Zr3SiO8 (I-42m) by G₀W₀@r²SCAN -> complexity factor of the holes by G0W0 1.8, hole mass by G0W0, in the lightest direction 2.85 mₑ, hole mass by G0W0, in the heaviest direction 3.05 mₑ, assured complexity factor of the holes by G0W0 1.8, assured density-of-states mass of the holes by G0W0 3.92 mₑ